Computed values

Within rev-vdW-DF2, Ni(111) with an adlayer of Si atoms (periodic surface cell of 0.85 square nanometres) is found to have a work function (1.2 per nm²) of 5.20 eV, a mean Bader charge per adsorbate (1.2 per nm²) of 0.53 e, a work function (11.8 per nm²) of 4.88 eV, a mean Bader charge per adsorbate (11.8 per nm²) of 0.22 e, a work function (13.0 per nm²) of 4.89 eV and a mean Bader charge per adsorbate (13.0 per nm²) of 0.23 e.

The reaction H* + H* → H2(g) (recombinative desorption) with one atom from each of two neighbouring top atoms that aren't dimerised (GeH-H and GeH-H) on H/Ge(001)-(2×1) with ε∥ = −1.5% (2.48 nm² simulation cell) was studied in transition-state theory on RPBE//r2SCAN+rVV10 (remark: r2SCAN+rVV10 missed its lab check on barriers; a lower path may exist), where its log10 of the rate constant of crossing the barrier in s⁻¹ (300 °C) equals -0.6, its log10 of the rate constant of crossing the barrier in s⁻¹ (400 °C) equals 1.8 and its log10 of the rate constant of crossing the barrier in s⁻¹ (500 °C) equals 3.6.

Within HSE06-D3(BJ)//r2SCAN+rVV10, the etch step (*Si)GeBr3 + HF(g) + H2O(g) → *SiH + GeBr3F(g) + H2O(g) (HF breaking the last Ge-Si back bond, with H2O as the proton's relay) on Si(111), with one H on each top Si atom (1.15 nm² cell) (remark: its k-points omit Γ, so the gap may be too wide) is found to have a theoretical gap of the thin slab with its surface states (before the step) of 1.85 eV, a highest occupied level of the slab (before the step, relative to vacuum) of -5.91 eV, a lowest unoccupied level of the slab (before the step, relative to vacuum) of -4.06 eV, a theoretical gap of the thin slab with its surface states (at the transition state) of 1.27 eV, a theoretical gap of the thin slab with its surface states (after the step, with any gaseous product gone) of 1.85 eV and a highest occupied level of the slab (after the step, with any gaseous product gone, relative to vacuum) of -5.27 eV.

Within r2SCAN+rVV10, Mn-doped antipolar orthorhombic Pbca ZrO2 with 6.25% Mn on the cation sites and 3.12% charge-compensating O vacancies on the O sites (0 GPa, Zr30Mn2O62 quasirandom supercell, single configuration) (remark: not checked against measurements) is found to have a shortest edge of the pseudocubic cell of 5.024 Å, a middle edge of the pseudocubic cell of 5.107 Å and a longest edge of the pseudocubic cell of 5.254 Å.

a single Mo adatom on one layer of pseudomorphic Pd on W(110) was studied in r2SCAN+rVV10 (remark: this method missed its lab check on metal adatoms; functionals disagree on its spin; the added element's arrangement is assumed), where its adsorption energy from the free atom (negative if bound) equals -2.631 eV.

scission of surface-bound CH3C(C)NCCHN into surface-bound CH3C(C)NC and HCN on the Al/Co termination of CoAl(110) was studied in harmonic transition-state theory on r2SCAN+rVV10//rev-vdW-DF2 (remark: the same calculation in rev-vdW-DF2 missed its lab check on barriers; the energy of spin polarization is rev-vdW-DF2's; the program warned about an electronic state; the slab's lower magnetic state isn't used), where its log10 of the backward rate constant in s⁻¹ (300 °C, per site at unit coverages) equals -3.8.

Within ωB97M-V/SMD//B3LYP-D4 with 12 explicit outer waters and a learned potential's vibrations, the aqueous conversion of [Cu(SO3)(H2O)2]⁻ (trigonal planar, singlet, ligand bound by 1 S) to [Cu(SO3)(H2O)2]⁻ (T-shaped, singlet, ligand bound by 1 S) (ligand, in any protonation state: sulfite) (remark: not checked against measurements; unsure by about 10 kJ/mol) is found to have a standard Gibbs energy change at 25 °C of 2.0 kJ/mol.

the reaction CH2C* + O* → CHC* + OH* on Ru(10-15) was studied in rev-vdW-DF2 (remark: this method missed its lab check), where its activation barrier from the separately adsorbed reactants equals 1.47 eV.

Within HISS, oxygen vacancy (V_O) close to the interface between amorphous HfO2 and amorphous Al2O3 (site in the amorphous HfO2 film, 0.5 Å off interface 2, bonds to 1 aluminum and 3 hafnium) (remark: one site in one model; a metastable level in HSE06; not converged with the cell's size; the same calculation in HSE06 missed its lab check) is found to have a transition level above valence band of amorphous HfO2 (-1/-2) of 4.51 eV.

A substitutional tin atom in Al in Fm-3m was studied in PBEsol + defect scattering theory, where its residual resistivity in the dilute limit equals 0.409 μΩ cm per at.%.

the formation of AlF2(OH)(H2O) and Al(OH)3(H2O) from H2O and Al(OH)2(OAlF2(H2O))(H2O) in aqueous solution (1 molar in pure water, molecules treated as undissociated, explicit solvent omitted) was studied in r2SCAN-D4/SMD//B3LYP-D4 (remark: checked against only a few measurements), where its Gibbs energy of reaction at 25 °C equals 40.7 kJ/mol.

W in place of one Si atom in the top plane of the Si-terminated MnP-type RhSi(011) surface (crystal axes b, a, c in order of increasing length) was studied in RPBE on rescaled rev-vdW-DF2 geometries (remark: the same calculation in rev-vdW-DF2 missed its lab check on pure metals; magnetic, but relaxed without spin), where its substitution energy (W taken from solid W, Si returned to solid Si) equals 3.65 eV.

The reaction Si2H6(g) → SiH3* + SiH3* (dissociative adsorption; SiH3 goes to the In atom and SiH3 to the P atom) at two top atoms that surface each other across a trough (bare In and bare P) on pristine (110) facet of InP (computational cell spanning 1.47 nm^2) was studied in r2SCAN+rVV10 (remark: charges from the smooth valence density), where its total Bader charge of the atoms that came from the gas (at the transition state) equals 0.03 e and its total Bader charge of the atoms that came from the gas (with the products adsorbed) equals 0.41 e.

Within transition-state theory with Eckart tunneling on PBE0-D3(BJ)//ωB97X-D3(BJ), the gas-phase oxidative addition of SiH4 to IrCl(CO)3 to form IrH(SiH3)Cl(CO)3 (remark: the same calculation in ωB97M-V missed its lab check on rates; may be far slower at low pressure) is found to have a log10 of the rate constant in cm³ molecule⁻¹ s⁻¹ (100 °C, high-pressure limit) of -14.3, a log10 of the rate constant in cm³ molecule⁻¹ s⁻¹ (200 °C, high-pressure limit) of -14.0, a log10 of the rate constant in cm³ molecule⁻¹ s⁻¹ (300 °C, high-pressure limit) of -13.8 and a log10 of the rate constant in cm³ molecule⁻¹ s⁻¹ (400 °C, high-pressure limit) of -13.6.

Within r2SCAN, HfO2 in P21/c (baddeleyite, a < b < c, β = 100°, uniaxial strain perpendicular to (100), transverse lattice vectors fixed) (remark: not checked against measurements; in r2SCAN an instability sets in before the peak) is found to have a ratio of the ideal strength to the longitudinal modulus of 0.096.

A neutral Bi atom on Si's site in Cl/Si(001)-(2×1) (2.36 nm² simulation cell) was studied in RPBE//r2SCAN+rVV10 (remark: r2SCAN+rVV10 missed its lab check), where its segregation energy from the ninth atomic layer to the top atomic layer (negative if favourable) equals -0.36 eV, its segregation energy from the ninth atomic layer to the second atomic layer (negative if favourable) equals -0.20 eV, its segregation energy from the ninth atomic layer to the third atomic layer (between the dimer rows) (negative if favourable) equals -0.15 eV, its segregation energy from the ninth atomic layer to the third atomic layer (under a dimer row) (negative if favourable) equals 0.06 eV, its segregation energy from the ninth atomic layer to the fourth atomic layer (between the dimer rows) (negative if favourable) equals -0.19 eV and its segregation energy from the ninth atomic layer to the fourth atomic layer (under a dimer row) (negative if favourable) equals 0.10 eV.